Compound	Theory	Remark	Result
P63mc InN(10-10) on R-3 CaPtF6(01-12)	r²SCAN+rVV10	-	ideal work of separation 1.00 J m⁻²; shortest film–substrate distance 2.20 Å; interfacial dipole energy -0.442 eV
hexagonal Co(0001) grown on Cu(111), fit 2	r²SCAN+rVV10	-	ideal work of separation 3.56 J m⁻²; shortest film–substrate distance 2.33 Å; contact potential difference Φ(Co) − Φ(Cu) 0.0133 eV
film of Pt(111) on KO(111)	r²SCAN+rVV10 with HSE06 band edges	this method failed a lab check: a barrier's change between two metals on one substrate	barrier height ΦBn 3.31 eV; barrier height ΦBp 0.931 eV
AuSn4(110) grown on Zn(0001)	r²SCAN+rVV10	-	ideal work of separation 0.990 J m⁻²; shortest film–substrate distance 2.69 Å; contact potential difference Φ(AuSn4) − Φ(Zn) 0.0289 eV
MgTe(10-10)/SrTiO3(100) heterojunction, fit 2	r²SCAN+rVV10 with HSE06 band edges	-	valence band step from SrTiO3 to MgTe 2.55 eV; conduction band step from SrTiO3 to MgTe 2.33 eV
Sn(110) grown on Y2C(10-14), fit 3	r²SCAN+rVV10	-	ideal work of separation 1.99 J m⁻²; shortest film–substrate distance 2.30 Å; contact potential difference Φ(Sn) − Φ(Y2C) 1.69 eV
Ibam SiS2(110) on I-42d AgAlTe2(101)	r²SCAN+rVV10 with HSE06 band edges	-	valence band step from AgAlTe2 to SiS2 -1.92 eV; conduction band step from AgAlTe2 to SiS2 -0.00719 eV
Pm-3m YMg(100) on P63/mmc SrAgP(10-10)	r²SCAN+rVV10	-	shortest film–substrate distance 2.68 Å; interfacial dipole energy -0.557 eV